crystal	symmetry	functional	remark	formation energy referenced to the Pmm2 phases of In₅As₃S₃ and In₅As₃O₃ [meV/atom]
orthorhombic In₅As₃SO₂	Pmm2	SevenNet-l3i5 (machine-learned potential)	doubtful: the cell and its end members may not have kept one structure	14.90